First-principles data

crystal, symmetry, method, result, lab value
LiGaO2, #26, r²SCAN+rVV10, computed band gap 3.79 eV, "LiGaO2 (orthorhombic, Pna21): band gap = 5.6 eV"
BiScS3, Pnma, HSE06+D3, formation energy from the elements -1.30 eV per atom, -
ScPt5Ge(118), #139, r²SCAN, surface energy per unit area 1.63 J m-2, -
CaCu7O12, Im-3, r²SCAN, formation energy from the elements -0.86 eV per atom, -